Within DFT-PBEsol, S diffusion along the coincidence interface of Cu(111) with O-terminated α-quartz SiO2(0001) (4:1 coincidence cell, rotation angle 0°, SiO2 strained by 2.8% and 2.8%) (remark: the same calculation in r2SCAN missed its lab check; an idealized interface; may depend on the cell's width) is found to have a diffusion barrier of the S interstitial or interstitialcy along [-101] of 1.11 eV and a diffusion barrier of the S interstitial or interstitialcy along [1-21] of 1.18 eV.